Calculated properties

ordered Rb0.5K0.5SrBi (P4mm, #99) / PET-OMat-S (machine-learned potential) / volume 48 Å³/atom
La2PbSnO6 (R3), P substituting for O (3-fold site), 1 in 24 / HSE06 hybrid DFT (remark: doubtful: the cell isn't fully relaxed) / substitution energy 4.8 eV
Ti5Zr3PN7 (C2, #5), far pair / r²SCAN+rVV10 / density of states within about 0.4 eV of the Fermi level 0.415 states/eV per atom
MnLiCs2H6 (P-3m1, #164) / HSE06 hybrid DFT / calculated gap between filled and empty levels 2.667 eV / largest spin moment on one atom 1.635 μB
PdRh2 (I4/mmm, #139) / OFR2 / density of states within about 0.4 eV of the Fermi level 1.624 states/eV per atom
(010)-oriented YSbS3 surface (P21/m, #11), 6.1 Å film / HSE06 hybrid DFT / ionization energy 6.0 eV
AlZn2Rh3 (Cmmm, #65) / r2SCAN meta-GGA / lattice constant a 4.213 Å / lattice constant b 12.63 Å / lattice constant c 5.968 Å / density 9.756 g/cm³ / mean distance to the nearest neighbour 2.569 Å / shortest distance between two atoms 2.562 Å
scheelite-type ScVO4 (I41/a), Ni substituting for Sc, 1 in 10 / DFT (PBEsol) (remark: doubtful) / substitution energy 9.0 eV